r2SCAN meta-GGA predicts that Sc5Ge2Bi (I4/mcm) has a mean Bader atomic volume of scandium of 13.9 Å³, a mean Bader atomic volume of germanium of 30.0 Å³ and a mean Bader atomic volume of bismuth of 41.5 Å³.
r2SCAN meta-GGA gives Ti4CNS2 (P-3m1, trigonal) a mean Bader atomic volume of titanium of 8.7 Å³, a mean Bader atomic volume of carbon of 13.4 Å³, a mean Bader atomic volume of nitrogen of 11.9 Å³ and a mean Bader atomic volume of sulfur of 19.1 Å³.
r2SCAN+rVV10 gives C7H8N4 (P21212, orthorhombic) a mean Bader atomic volume of carbon of 9.6 Å³, a mean Bader atomic volume of hydrogen of 5.8 Å³ and a mean Bader atomic volume of nitrogen of 13.8 Å³.
r2SCAN meta-GGA gives AlMo2ScC2 MAX phase a mean Bader atomic volume of scandium of 8.7 Å³, a mean Bader atomic volume of molybdenum of 15.7 Å³, a mean Bader atomic volume of aluminum of 13.3 Å³ and a mean Bader atomic volume of carbon of 11.5 Å³.
r2SCAN+U predicts that V6Cu7O19 (P-1, triclinic) has a mean Bader atomic volume of copper of 11.6 Å³, a mean Bader atomic volume of vanadium of 6.5 Å³ and a mean Bader atomic volume of oxygen of 11.7 Å³.
r2SCAN meta-GGA gives BiPtCa (P63mc, hexagonal) a mean Bader atomic volume of calcium of 13.7 Å³, a mean Bader atomic volume of platinum of 29.4 Å³ and a mean Bader atomic volume of bismuth of 28.9 Å³.
r2SCAN meta-GGA predicts that Al7ZnEu2 (P4mm, tetragonal) has a mean Bader atomic volume of europium of 20.7 Å³, a mean Bader atomic volume of zinc of 25.7 Å³ and a mean Bader atomic volume of aluminum of 19.4 Å³.
r2SCAN meta-GGA predicts that NdCuAl3 (I4mm) has a mean Bader atomic volume of neodymium of 20.8 Å³, a mean Bader atomic volume of copper of 25.9 Å³ and a mean Bader atomic volume of aluminum of 15.9 Å³.
r2SCAN+U+rVV10 gives CsCaTiCl6 (C2) a mean Bader atomic volume of cesium of 38.9 Å³, a mean Bader atomic volume of calcium of 13.1 Å³, a mean Bader atomic volume of titanium of 9.6 Å³ and a mean Bader atomic volume of chlorine of 33.8 Å³.
r2SCAN meta-GGA gives AgAu2Zn8 (Immm) a mean Bader atomic volume of silver of 17.8 Å³, a mean Bader atomic volume of gold of 21.8 Å³ and a mean Bader atomic volume of zinc of 13.7 Å³.
r2SCAN meta-GGA gives InRhLa (P21/m, monoclinic) a mean Bader atomic volume of lanthanum of 22.5 Å³, a mean Bader atomic volume of rhodium of 24.9 Å³ and a mean Bader atomic volume of indium of 22.3 Å³.
r2SCAN+rVV10 predicts that Pa2O2Se2S (R-3m) has a mean Bader atomic volume of protactinium of 17.1 Å³, a mean Bader atomic volume of oxygen of 10.4 Å³, a mean Bader atomic volume of selenium of 30.0 Å³ and a mean Bader atomic volume of sulfur of 23.3 Å³.